formula & space group & system & functional & remark & energy of substitution [eV] \\
\hline
Ti$_{13}$Nb$_3$ intermetallic & Amm2 & Hf on the Ti site (site 1 of 7), 1 in 26 & HSE06 & - & 0.2 \\
CaAuAl2 & Cmcm & Pb substituting for Al, 1 in 16 & PBEsol & - & 0.6 \\
Sr$_5$Sn$_3$ intermetallic & Fmmm & Si on the Sn site (8-fold site), 1 in 12 & PET-OMat-S+D3(BJ) (machine-learned potential) & - & 1.2 \\
Fe$_3$O$_4$ (ferroferric oxide) & Amm2 & Ga on the Fe site (site 1 of 2), 1 in 18 & OFR2 & doubtful: it includes the strain energy of another functional's geometry & -0.9 \\
Te$_4$O$_9$ & R$\bar{3}$ & Al on the Te site (6-fold site), 1 in 8 & MACE-MPA-0 (machine-learned potential) & doubtful: it includes the strain energy of another functional's geometry & -1.9 \\
Mo$_2$GaC MAX phase & P6$_3$/mmc & Zn on the Ga site, 1 in 8 & vdW-DF3-opt2 & doubtful: it includes the strain energy of another functional's geometry & 0.3 \\
Cu$_2$B$_2$SSe$_3$ & C2 & Ag on the Cu site, 1 in 8 & PET-OMat-S (machine-learned potential) & - & 0.6 \\
magnesium aluminum selenide (MgAl$_2$Se$_4$) & I$\bar{4}$2m & Sb on the Se site, 1 in 20 & r2SCAN & - & 2.6 \\